Relaxed structures from a DFT study of a Ga vacancy near the interface of SiO2 on the polar faces of GaN

They can include metastable forms and reference structures, such as a clean host or a free molecule. Learned potentials proposed many of the starting structures, and made any amorphous part.

A periodic cell (Ga78H6N75O73Si33, charge +3), relaxed in r2SCAN:
265
Lattice="11.4786 0 0 -0.4415 11.4701 0 0.483 -0.349 25.1699" pbc="T T T"
N 2.263 8.862 0.442
N 8.414 7.216 0.499
N 4.552 11.151 0.603
N 9.333 4.201 0.703
N 3.178 5.751 0.728
N 0.056 6.495 0.689
N 5.372 8.009 0.697
N 1.843 0.498 0.847
N 6.194 4.907 0.767
N 10.648 9.578 0.807
N 7.674 10.366 0.838
N 10.273 1.21 0.902
N 7.147 1.948 0.9
N 0.981 3.5 0.876
N 4.05 2.764 1.003
Ga 4.057 9.376 1.119
Ga 1.812 7.052 1.182
Ga 10.197 7.746 1.227
Ga 0.957 10.135 1.207
Ga 3.674 0.917 1.326
Ga 11.07 4.758 1.346
Ga 7.966 5.45 1.251
Ga 7.164 8.558 1.3
Ga 6.721 0.133 1.362
Ga 8.931 2.449 1.417
Ga 4.94 6.216 1.389
Ga 0.513 1.735 1.487
Ga 5.834 3.207 1.525
Ga 2.717 4.043 1.488
Ga 9.402 10.914 1.471
N 1.813 7.05 3.243
N 10.194 7.792 3.222
N 4.062 9.339 3.226
N 6.703 0.132 3.343
N 3.63 0.924 3.344
N 11.094 4.729 3.307
N 8 5.506 3.26
N 7.14 8.548 3.273
N 0.956 10.106 3.262
N 0.542 1.699 3.425
N 8.901 2.442 3.383
N 4.901 6.273 3.374
N 9.37 10.86 3.409
N 5.817 3.204 3.453
N 2.725 4.054 3.458
Ga 2.286 8.827 3.511
Ga 1.869 0.408 3.935
Ga 9.323 4.245 3.947
Ga 0.026 6.525 3.945
Ga 8.459 7.266 3.92
Ga 5.385 8.059 3.902
Ga 10.675 9.541 3.902
Ga 7.588 10.326 3.942
Ga 4.498 11.116 3.93
Ga 10.24 1.185 4.004
Ga 7.146 1.913 3.996
Ga 4.038 2.714 4.018
Ga 0.943 3.5 3.994
Ga 6.264 5.006 3.975
Ga 3.121 5.861 4.011
N -0.003 6.484 5.84
N 1.869 0.369 5.913
N 7.122 1.913 5.944
N 0.966 3.467 5.934
N 9.311 4.211 5.906
N 6.244 4.997 5.938
N 8.453 7.269 5.894
N 5.403 8.038 5.898
N 10.694 9.546 5.874
N 7.579 10.32 5.919
N 4.485 11.09 5.918
N 10.25 1.152 5.965
N 4.021 2.723 5.983
N 3.065 5.938 6.162
Ga 8.897 2.441 6.537
Ga 11.1 4.753 6.484
Ga 10.262 7.742 6.494
Ga 9.335 10.826 6.54
Ga 6.745 0.154 6.584
Ga 3.612 0.907 6.587
Ga 0.533 1.707 6.571
Ga 5.82 3.208 6.58
Ga 2.672 3.968 6.646
Ga 8.036 5.492 6.582
Ga 7.216 8.54 6.583
Ga 5.056 6.29 6.659
Ga 4.404 9.388 6.699
Ga 0.711 10.297 6.692
N 2.453 7.004 6.804
N 2.234 6.95 8.091
N 11.138 4.644 8.445
N 6.748 0.106 8.537
N 3.635 0.858 8.526
N 0.596 1.623 8.522
N 8.907 2.408 8.465
N 5.836 3.194 8.523
N 8.037 5.477 8.55
N 10.254 7.78 8.462
N 7.186 8.534 8.545
N 0.997 10.053 8.545
N 9.426 10.772 8.489
N 2.707 3.926 8.557
N 5.029 6.241 8.582
N 4.152 9.297 8.562
Ga 10.254 1.136 9.034
Ga 0.001 6.423 8.959
Ga 4.064 2.667 9.121
Ga 9.355 4.166 9.13
Ga 2.354 8.786 9.07
Ga 7.16 1.915 9.164
Ga 0.956 3.401 9.236
Ga 3.302 5.625 9.22
Ga 8.491 7.25 9.209
Ga 10.708 9.498 9.249
Ga 7.667 10.317 9.2
Ga 4.546 11.134 9.201
Ga 1.91 0.397 9.286
Ga 6.301 4.925 9.284
Ga 5.486 7.987 9.292
N 0.272 6.492 10.781
N 10.237 1.146 10.901
N 3.998 2.721 10.992
N 2.375 8.747 10.988
N 7.129 1.92 11.102
N 9.371 4.175 11.059
N 3.24 5.728 11.104
N 7.748 10.332 11.133
N 0.904 3.386 11.237
N 8.522 7.242 11.167
N 4.532 11.114 11.154
N 1.936 0.381 11.289
N 6.233 4.916 11.271
N 5.485 8.028 11.267
N 10.796 9.45 11.253
Ga 4.111 9.307 11.536
Ga 11.121 4.805 11.601
Ga 8.931 2.385 11.685
Ga 10.369 7.554 11.674
Ga 9.537 10.881 11.718
Ga 6.815 0.129 11.752
Ga 3.764 1.021 11.829
Ga 0.421 1.524 11.767
Ga 5.734 3.082 11.787
Ga 2.723 3.955 11.832
Ga 8.036 5.42 11.78
Ga 1.913 6.974 11.757
Ga 7.289 8.588 11.931
Ga 1.111 10 11.888
Ga 4.938 6.225 11.996
O 10.661 6.063 12.994
O 10.999 0.315 13.189
O 4.908 1.996 13.234
H 1.665 6.961 13.257
O 8.95 1.946 13.433
H 2.748 3.942 13.351
O 6.222 11.239 13.472
O 8.238 5.29 13.552
O 1.653 9.769 13.573
O 7.446 8.89 13.71
O 4.851 6.325 13.794
Si 9.662 5.574 14.232
Si 9.851 0.909 14.278
Si 7.111 10.309 14.445
O 8.548 11.078 14.73
Si 5.013 2.41 14.848
O 6.112 3.624 14.842
O 3.231 8.064 14.849
O 10.243 4.228 14.871
Si 2.47 9.488 14.935
O 3.616 10.642 14.982
Si 3.977 6.653 15.127
O 3.564 2.907 15.342
O 2.853 5.475 15.302
O 9.693 6.815 15.257
O 10.619 1.673 15.463
O 1.042 3.471 15.659
O 5.509 1.19 15.765
O 6.151 10.215 15.753
Si 10.952 3.204 15.915
Si 2.539 4.015 15.939
O 7.427 5.847 15.992
Si 4.794 11.074 16.019
Si 6.829 4.321 16.138
O 1.549 9.54 16.241
Si 8.575 6.947 16.42
O 4.828 6.789 16.526
O 8.248 8.528 16.612
O 7.96 3.303 16.667
O 10.543 9.89 16.848
O 5.664 4.448 17.262
O 10.396 3.387 17.434
O 2.656 4.123 17.518
Si 0.539 9.591 17.486
Si 9.064 9.65 17.477
O 4.26 10.813 17.515
O 8.148 10.972 17.662
Si 5.315 5.933 17.846
O 9.165 6.476 17.847
Si 8.869 3.212 18.021
O 0.558 8.169 18.282
O 0.987 10.787 18.504
O 6.65 6.432 18.659
O 8.637 1.823 18.789
Si 2.783 4.884 18.921
O 4.107 5.826 18.905
Si 4.925 -0.159 19.044
Si 8.058 0.328 18.972
Si 8.181 5.974 19.041
O 9.399 9.178 18.997
O 6.468 0.298 19.136
O 8.399 4.366 19.065
O 1.496 5.819 19.204
O 4.039 1.174 19.318
Si 1.019 7.314 19.584
Si 1.234 -0.126 20.023
O 2.94 3.68 19.964
O 4.084 10.057 20.022
O 1.653 1.424 20.236
O 2.287 8.076 20.238
Si 3.133 2.119 20.283
Si 9.464 10.101 20.337
O 8.192 11.09 20.322
O 8.633 6.621 20.444
O 10.74 11.083 20.445
O 11.265 7.151 20.653
Si 2.897 9.406 20.921
O 1.729 10.515 21.052
Si 9.794 7.377 21.279
O 9.497 8.96 21.474
O 3.906 2.219 21.705
O 5.318 0.07 22.315
O 3.24 8.961 22.467
Si 4.801 1.502 22.81
O 9.666 6.765 22.819
O 4.879 4.461 23.52
O 11.031 4.564 23.535
O 1.096 7.654 23.5
O 5.682 8.975 23.467
O 6.019 2.24 23.608
O 9.702 2.223 23.64
O 2.278 5.042 23.585
O 6.941 6.565 23.639
O 1.084 1.213 23.73
O 8.326 4.446 23.656
Si 2.258 8.714 23.733
Ga 5.584 10.73 23.736
O 7.767 -0.23 23.805
O 4.237 6.908 23.807
O 8.281 8.635 23.821
O 9.89 10.651 23.84
Ga 0.701 5.903 23.871
Si 8.504 7.047 23.908
O 1.603 10.206 23.903
O 3.684 1.035 23.975
Si 9.747 3.769 24.04
Ga 6.569 4.011 23.956
Ga 10.816 0.903 24.073
Si 3.735 5.379 24.082
Si 5.703 7.547 24.078
Si 2.279 0.303 24.24
Si 8.415 10.169 24.224
H 7.593 1.575 25.042
H 1.508 3.11 25.021
H 11.051 9.353 24.959
H 4.591 2.464 25.154

A periodic cell (Ga78H6N75O73Si33, charge +3), relaxed in r2SCAN:
265
Lattice="11.4786 0 0 -0.4415 11.4701 0 0.483 -0.349 25.1699" pbc="T T T"
N 2.286 8.869 0.435
N 8.411 7.204 0.483
N 4.559 11.118 0.63
N 9.307 4.167 0.706
N 3.2 5.729 0.715
N 5.368 8.006 0.709
N 6.2 4.89 0.757
N 0.083 6.489 0.818
N 10.691 9.592 0.82
N 7.69 10.352 0.848
N 1.86 0.448 0.873
N 10.28 1.199 0.914
N 7.147 1.924 0.91
N 1.001 3.453 0.857
N 4.062 2.739 1.002
Ga 10.167 7.784 1.14
Ga 11.065 4.671 1.246
Ga 7.96 5.44 1.248
Ga 1.908 7.093 1.17
Ga 4.046 9.359 1.228
Ga 7.155 8.554 1.306
Ga 1.016 10.083 1.33
Ga 6.723 0.109 1.382
Ga 3.688 0.891 1.352
Ga 8.924 2.414 1.434
Ga 4.958 6.206 1.393
Ga 0.535 1.686 1.501
Ga 5.84 3.192 1.528
Ga 2.734 4.021 1.473
Ga 9.416 10.901 1.482
N 1.872 7.053 3.204
N 10.18 7.805 3.203
N 11.095 4.689 3.296
N 8.007 5.499 3.259
Ga 0.069 6.515 3.288
N 7.154 8.538 3.276
N 4.033 9.306 3.269
N 1.012 10.034 3.326
N 6.713 0.112 3.355
N 3.646 0.905 3.354
N 0.563 1.667 3.435
N 8.909 2.429 3.398
N 2.729 4.03 3.432
N 4.913 6.263 3.363
N 9.393 10.843 3.421
N 5.826 3.197 3.452
Ga 9.314 4.235 3.928
Ga 8.458 7.258 3.906
Ga 5.387 8.059 3.925
Ga 10.714 9.541 3.921
Ga 1.896 0.358 3.968
Ga 10.258 1.171 4.01
Ga 7.14 1.894 4.004
Ga 4.044 2.695 4.017
Ga 0.968 3.467 3.979
Ga 6.258 5.001 3.986
Ga 3.133 5.833 4.006
Ga 2.311 8.752 3.976
Ga 7.605 10.318 3.961
Ga 4.504 11.08 3.967
N 1.897 0.276 5.931
N 7.108 1.906 5.946
N 0.98 3.437 5.919
N 9.304 4.237 5.895
N 6.233 5.022 5.94
N 8.479 7.255 5.885
N 5.438 8.065 5.898
N 10.747 9.534 5.886
N 7.627 10.328 5.929
N 4.491 11.066 5.938
N 10.276 1.173 5.967
N 4.004 2.756 5.974
N 3.056 6.048 6.053
N 2.361 8.513 6.055
Ga 8.86 2.397 6.544
Ga 6.714 0.114 6.587
Ga 3.628 0.902 6.58
Ga 0.609 1.579 6.581
Ga 5.808 3.226 6.577
Ga 2.68 4.069 6.606
Ga 11.009 4.339 6.65
Ga 7.992 5.502 6.617
Ga 4.971 6.336 6.622
N 2.029 7.079 6.578
Ga 7.149 8.575 6.593
Ga 4.132 9.279 6.622
Ga 1.013 9.972 6.627
Ga 9.388 10.858 6.557
Ga 9.999 8.016 6.659
N 1.994 7.065 8.12
N 6.77 0.133 8.534
N 3.645 0.902 8.519
N 0.616 1.658 8.52
N 8.92 2.447 8.46
N 5.841 3.227 8.512
N 2.71 4.021 8.515
N 11.139 4.694 8.467
N 10.267 7.795 8.487
N 7.218 8.555 8.543
N 9.449 10.799 8.494
N 8.029 5.503 8.558
N 5.02 6.289 8.557
N 4.167 9.322 8.564
N 1.025 10.074 8.566
Ga 0.21 6.52 8.876
Ga 10.273 1.169 9.039
Ga 4.054 2.723 9.092
Ga 3.256 5.773 9.146
Ga 2.382 8.806 9.105
Ga 7.157 1.941 9.16
Ga 1 3.429 9.242
Ga 9.339 4.209 9.165
Ga 8.493 7.264 9.243
Ga 7.684 10.344 9.2
Ga 4.555 11.143 9.169
Ga 1.923 0.394 9.267
Ga 6.264 4.97 9.275
Ga 5.486 8.037 9.263
Ga 10.764 9.559 9.263
N 0.268 6.524 10.746
N 10.243 1.18 10.902
N 3.993 2.764 10.964
N 2.387 8.783 11.037
N 7.133 1.955 11.095
N 9.371 4.204 11.071
N 3.233 5.785 11.053
N 7.756 10.364 11.132
N 4.54 11.151 11.135
N 0.913 3.424 11.221
N 8.527 7.269 11.179
N 1.941 0.409 11.288
N 6.228 4.951 11.26
N 5.5 8.059 11.251
N 10.804 9.481 11.256
Ga 4.133 9.342 11.525
Ga 11.13 4.853 11.572
Ga 6.813 0.16 11.74
Ga 8.931 2.412 11.691
Ga 10.384 7.578 11.653
Ga 9.544 10.909 11.72
Ga 3.766 1.056 11.795
Ga 0.434 1.555 11.759
Ga 5.729 3.116 11.769
Ga 2.736 4.016 11.799
Ga 8.026 5.449 11.787
Ga 1.906 7.003 11.757
Ga 7.29 8.619 11.928
Ga 1.12 10.031 11.913
Ga 4.926 6.268 11.966
O 10.663 6.085 12.984
O 10.996 0.346 13.187
O 4.901 2.026 13.21
H 2.765 4.023 13.319
H 1.648 6.937 13.255
O 8.943 1.97 13.437
O 6.221 11.268 13.463
O 8.239 5.306 13.554
O 1.557 9.789 13.629
O 7.438 8.915 13.709
O 4.831 6.331 13.772
Si 9.668 5.594 14.222
Si 9.846 0.931 14.276
Si 7.105 10.337 14.438
O 8.543 11.1 14.728
Si 5.003 2.429 14.826
O 6.109 3.637 14.827
O 3.219 8.078 14.817
O 10.24 4.248 14.871
Si 2.446 9.496 14.938
O 3.597 10.648 14.971
Si 3.966 6.67 15.107
O 3.555 2.932 15.319
O 2.842 5.496 15.313
O 9.693 6.833 15.251
O 10.61 1.691 15.467
O 5.482 1.205 15.746
O 1.034 3.487 15.656
O 6.141 10.241 15.744
Si 10.944 3.222 15.913
Si 2.531 4.03 15.935
O 7.423 5.86 15.986
Si 4.776 11.088 16.005
Si 6.823 4.335 16.123
O 1.577 9.523 16.281
Si 8.573 6.957 16.411
O 4.822 6.813 16.507
O 8.247 8.537 16.615
O 7.948 3.314 16.66
O 10.554 9.881 16.849
O 5.652 4.465 17.242
O 10.385 3.402 17.433
O 2.645 4.114 17.518
Si 0.542 9.579 17.501
Si 9.072 9.654 17.475
O 4.251 10.823 17.506
O 8.162 10.979 17.661
Si 5.306 5.952 17.823
O 9.16 6.481 17.84
Si 8.855 3.222 18.013
O 0.549 8.154 18.296
O 0.981 10.774 18.524
O 6.64 6.446 18.645
O 8.621 1.832 18.784
Si 2.789 4.877 18.917
O 4.099 5.837 18.884
Si 4.926 -0.172 19.039
Si 8.06 0.33 18.968
Si 8.168 5.981 19.027
O 9.409 9.187 18.999
O 6.471 0.277 19.134
O 8.382 4.374 19.06
O 1.498 5.803 19.225
O 4.048 1.163 19.331
Si 1.017 7.301 19.593
Si 1.238 -0.128 20.038
O 2.97 3.676 19.964
O 4.083 10.043 20.02
O 1.657 1.425 20.239
Si 3.141 2.112 20.288
O 2.279 8.07 20.252
Si 9.468 10.106 20.341
O 8.202 11.101 20.321
O 8.622 6.627 20.433
O 10.748 11.081 20.475
O 11.263 7.138 20.666
Si 2.898 9.399 20.929
O 1.742 10.52 21.064
Si 9.785 7.375 21.269
O 9.493 8.958 21.474
O 3.897 2.198 21.722
O 5.32 0.045 22.337
O 3.231 8.936 22.477
Si 4.795 1.476 22.821
O 9.652 6.75 22.808
O 4.889 4.46 23.483
O 5.695 8.963 23.451
O 6.008 2.224 23.623
O 9.737 2.218 23.616
O 8.323 4.423 23.64
O 11.038 4.58 23.637
O 2.285 5.029 23.596
O 1.086 7.652 23.57
O 6.932 6.558 23.651
O 7.762 -0.237 23.828
O 1.101 1.209 23.777
O 4.235 6.902 23.815
O 8.286 8.633 23.821
Si 2.266 8.718 23.76
O 9.895 10.644 23.85
Ga 5.576 10.709 23.768
Ga 6.565 3.991 23.949
Ga 0.731 5.905 23.887
Si 8.492 7.046 23.891
O 1.587 10.197 23.886
O 3.688 1.008 23.996
Si 9.734 3.751 24.043
Ga 10.83 0.89 24.083
Si 3.753 5.367 24.074
Si 5.697 7.55 24.092
Si 8.417 10.165 24.233
Si 2.287 0.271 24.267
H 1.537 3.02 25.004
H 11.137 9.409 24.976
H 7.593 1.543 25.052
H 4.614 2.421 25.153

A periodic cell (Ga78H6N75O73Si33, charge +4, net moment 1 μB), relaxed in r2SCAN:
265
Lattice="11.4786 0 0 -0.4415 11.4701 0 0.483 -0.349 25.1699" pbc="T T T"
N 2.268 8.862 0.438
N 8.415 7.213 0.492
N 4.557 11.151 0.594
N 9.332 4.196 0.699
N 3.182 5.751 0.723
N 0.057 6.495 0.689
N 5.376 8.008 0.687
N 1.847 0.498 0.843
N 6.198 4.905 0.76
N 10.65 9.578 0.801
N 7.679 10.364 0.836
N 10.277 1.208 0.897
N 7.149 1.946 0.895
N 0.986 3.496 0.867
N 4.055 2.763 0.995
Ga 1.82 7.055 1.148
Ga 4.064 9.377 1.1
Ga 7.967 5.448 1.236
Ga 10.193 7.749 1.197
Ga 0.961 10.136 1.189
Ga 6.724 0.131 1.349
Ga 3.679 0.915 1.31
Ga 11.072 4.748 1.314
Ga 7.165 8.558 1.286
Ga 8.933 2.443 1.406
Ga 4.947 6.216 1.373
Ga 0.517 1.731 1.478
Ga 5.838 3.205 1.515
Ga 2.723 4.04 1.473
Ga 9.405 10.915 1.463
N 1.823 7.052 3.247
N 10.192 7.797 3.214
N 4.07 9.339 3.22
N 6.708 0.132 3.337
N 3.635 0.923 3.337
N 11.096 4.724 3.297
N 8.005 5.506 3.256
N 7.145 8.548 3.268
N 0.959 10.106 3.257
N 0.546 1.7 3.421
N 8.905 2.441 3.38
N 5.821 3.204 3.447
N 2.73 4.05 3.448
N 4.91 6.274 3.365
N 9.375 10.859 3.408
Ga 2.296 8.838 3.496
Ga 0.036 6.527 3.822
Ga 1.876 0.408 3.926
Ga 9.321 4.241 3.927
Ga 8.455 7.267 3.902
Ga 5.389 8.06 3.893
Ga 10.683 9.547 3.892
Ga 7.591 10.328 3.934
Ga 4.504 11.116 3.921
Ga 10.246 1.185 3.996
Ga 7.149 1.911 3.987
Ga 4.044 2.71 4.009
Ga 0.952 3.495 3.983
Ga 6.268 5.003 3.964
Ga 3.138 5.852 3.989
N 11.325 6.438 5.777
N 1.875 0.371 5.909
N 7.128 1.916 5.939
N 0.978 3.466 5.931
N 9.318 4.22 5.899
N 6.252 4.995 5.932
N 8.462 7.263 5.888
N 5.411 8.036 5.894
N 10.708 9.547 5.873
N 7.587 10.32 5.916
N 4.492 11.091 5.913
N 10.259 1.157 5.962
N 4.027 2.721 5.978
N 3.062 5.934 6.139
Ga 8.897 2.433 6.538
Ga 11.09 4.665 6.524
Ga 10.207 7.805 6.532
Ga 9.336 10.838 6.543
Ga 6.749 0.155 6.583
Ga 3.62 0.905 6.588
Ga 0.544 1.698 6.575
Ga 5.824 3.205 6.58
Ga 8.03 5.489 6.591
Ga 7.213 8.546 6.583
Ga 2.687 3.957 6.651
Ga 5.073 6.29 6.658
Ga 4.416 9.394 6.698
Ga 0.718 10.31 6.703
N 2.483 7.004 6.788
N 2.261 6.963 8.056
N 6.749 0.107 8.535
N 3.635 0.859 8.525
N 0.597 1.628 8.524
N 8.906 2.408 8.463
N 5.836 3.195 8.522
N 11.133 4.641 8.457
N 10.247 7.786 8.469
N 7.182 8.536 8.543
N 9.428 10.772 8.489
N 2.704 3.929 8.559
N 8.035 5.478 8.554
N 5.026 6.244 8.576
N 4.151 9.3 8.558
N 0.992 10.057 8.552
Ga 10.255 1.136 9.043
Ga -0.064 6.41 9.014
Ga 4.066 2.666 9.129
Ga 2.357 8.805 9.08
Ga 7.157 1.914 9.171
Ga 9.338 4.157 9.151
Ga 3.305 5.623 9.227
Ga 8.47 7.252 9.229
Ga 7.666 10.32 9.206
Ga 4.547 11.137 9.208
Ga 1.913 0.405 9.299
Ga 0.962 3.397 9.26
Ga 6.294 4.923 9.293
Ga 5.478 7.993 9.299
Ga 10.707 9.51 9.272
N 0.263 6.491 10.806
N 10.235 1.147 10.907
N 3.995 2.724 10.996
N 2.372 8.749 10.99
N 7.127 1.922 11.105
N 9.369 4.175 11.071
N 3.236 5.733 11.105
N 7.746 10.334 11.135
N 8.517 7.244 11.175
N 4.529 11.117 11.157
N 1.935 0.385 11.295
N 0.901 3.388 11.251
N 6.229 4.919 11.274
N 5.479 8.032 11.269
N 10.791 9.451 11.266
Ga 11.116 4.8 11.636
Ga 4.107 9.313 11.556
Ga 8.927 2.383 11.697
Ga 10.359 7.558 11.709
Ga 9.531 10.885 11.735
Ga 6.813 0.13 11.761
Ga 3.766 1.025 11.845
Ga 0.418 1.521 11.786
Ga 5.732 3.083 11.8
Ga 2.724 3.958 11.843
Ga 8.029 5.421 11.796
Ga 1.916 6.98 11.769
Ga 7.282 8.592 11.941
Ga 1.108 10.005 11.897
Ga 4.935 6.229 12.006
O 10.652 6.069 13.01
O 11.001 0.32 13.195
O 4.91 1.995 13.236
H 1.662 6.961 13.267
O 8.944 1.939 13.44
H 2.756 3.955 13.361
O 6.215 11.217 13.473
O 8.233 5.288 13.562
O 1.673 9.769 13.569
O 7.454 8.882 13.716
O 4.848 6.334 13.799
Si 9.849 0.909 14.291
Si 9.652 5.572 14.253
Si 7.112 10.3 14.455
O 8.549 11.071 14.725
O 6.11 3.627 14.846
Si 5.014 2.41 14.857
O 10.244 4.221 14.867
O 3.22 8.058 14.861
Si 2.475 9.49 14.945
O 3.626 10.638 14.981
Si 3.974 6.651 15.139
O 3.56 2.9 15.34
O 2.856 5.467 15.303
O 9.691 6.814 15.272
O 10.617 1.672 15.472
O 1.041 3.471 15.662
O 5.517 1.188 15.763
O 6.154 10.212 15.761
Si 10.952 3.204 15.924
Si 2.539 4.01 15.947
O 7.428 5.845 15.999
Si 4.798 11.074 16.025
Si 6.827 4.32 16.148
O 1.542 9.56 16.239
Si 8.57 6.948 16.435
O 4.827 6.789 16.533
O 8.244 8.529 16.62
O 7.958 3.301 16.673
O 10.536 9.894 16.848
O 5.66 4.447 17.268
O 10.394 3.393 17.439
O 2.662 4.115 17.523
Si 0.532 9.599 17.486
Si 9.061 9.652 17.484
O 4.257 10.82 17.517
O 8.144 10.973 17.668
Si 5.312 5.932 17.855
O 9.162 6.479 17.861
Si 8.867 3.213 18.029
O 0.558 8.173 18.275
O 0.976 10.791 18.51
O 6.647 6.431 18.668
O 8.642 1.823 18.797
Si 2.779 4.884 18.924
O 4.103 5.826 18.912
Si 4.923 -0.15 19.046
Si 8.056 0.33 18.978
O 9.403 9.181 19.003
O 6.465 0.307 19.139
O 8.394 4.365 19.073
Si 8.177 5.972 19.051
O 1.49 5.82 19.196
O 4.035 1.18 19.324
Si 1.018 7.317 19.575
Si 1.227 -0.123 20.03
O 2.928 3.685 19.973
O 4.082 10.063 20.02
O 1.648 1.426 20.246
O 2.286 8.076 20.234
Si 3.125 2.124 20.286
Si 9.461 10.104 20.343
O 8.186 11.089 20.328
O 8.63 6.618 20.456
O 10.735 11.086 20.462
O 11.266 7.156 20.65
Si 2.894 9.409 20.91
O 1.725 10.515 21.055
Si 9.796 7.38 21.275
O 9.493 8.961 21.481
O 3.898 2.226 21.711
O 5.325 0.077 22.299
O 3.242 8.964 22.461
Si 4.803 1.505 22.802
O 9.68 6.765 22.821
O 4.881 4.458 23.515
O 11.039 4.55 23.543
O 1.093 7.655 23.503
O 5.682 8.976 23.461
O 6.02 2.238 23.61
O 9.697 2.215 23.641
O 2.278 5.043 23.585
O 6.943 6.56 23.628
O 1.088 1.217 23.731
O 8.331 4.449 23.654
Si 2.257 8.717 23.717
Ga 5.593 10.732 23.712
O 7.774 -0.23 23.804
Ga 0.698 5.903 23.848
O 4.24 6.907 23.8
O 8.277 8.63 23.825
O 9.898 10.643 23.843
Ga 6.573 4.008 23.94
Si 8.507 7.041 23.896
O 1.598 10.204 23.908
O 3.693 1.025 23.974
Si 9.747 3.762 24.032
Ga 10.819 0.898 24.059
Si 3.739 5.378 24.069
Si 5.708 7.545 24.063
Si 2.283 0.303 24.232
Si 8.419 10.165 24.218
H 7.595 1.574 25.037
H 1.514 3.101 25.011
H 11.049 9.362 24.954
H 4.603 2.463 25.146
